First-principles data

We ran r²SCAN ΔSCF on r²SCAN+rVV10 geometries on a surface Ga atom (bonded to 4 O, and to N of the adsorbate; 0.9 Å below the adsorbate-free surface's top heavy atom; one of 2 alike) beside intact adsorbed Sn(NMe2)4 on amorphous InGaZnO4 with 6.9 OH groups/nm² (adsorption density 0.86 nm⁻²) (remark: its lab check passed, but had no case like this; one small patch, and a learned potential made the glass; the surface is metastable, as it has a lower form; at best metastable, as a reacted form is lower) and found that its Ga 2p3/2 core-level shift with respect to the substrate line is 0.32 eV, its Ga 2p3/2 CLS in the initial-state approximation, relative to the substrate peak is 0.09 eV and its final-state component of the Ga 2p3/2 CLS (referenced to the substrate line) is 0.23 eV.